Calculations on the (11-20) surface of Ta2NbCN2 in P3m1 (5.9 Å film) with r2SCAN meta-GGA yield an average nearest-neighbor distance ⟨d_NN⟩ of 2.095 Å, a distance between the top and bottom atomic planes of the slab of 4.300 Å and a smallest interatomic separation of 2.005 Å.
With DFT-LDA, we obtain for the (0001) face of IrPt3Sb8 in R-3 (11.2 Å film) (remark: doubtful: it includes the strain energy of another functional's geometry) a surface energy of 1.25 J/m².
With TPSSh, we obtain for Ga6TeSe5 in P3m1 a calculated maximum gap around the Fermi energy of 1.440 eV and a calculated ε(lowest unoccupied) − ε(highest occupied) of 1.440 eV.
With PET-OMat-S (machine-learned potential), we obtain for a neutral C vacancy (site 3 of 8) in TaSiC2 in R3m (48-atom cell, from the pure elements) a ΔE_f of 2.32 eV.